Computed values

| crystal | theory | shortest adsorbate-surface Co-Co bond length [Å] | shortest Co-Al distance (adsorbate Co, surface Al) [Å] | shortest F-Co distance (adsorbate F, surface Co) [Å] | shortest P-Co distance (adsorbate P, surface Co) [Å] | length of the longest Co-P bond within the adsorbed species [Å] | length of the longest F-P bond within the adsorbed species [Å] |
|---|---|---|---|---|---|---|---|
| Co(PF₃)₄/CoAl(110) with mixed Al/Co termination | rev-vdW-DF2 | 2.58 | 2.67 | 2.03 | 2.12 | 2.32 | 1.79 |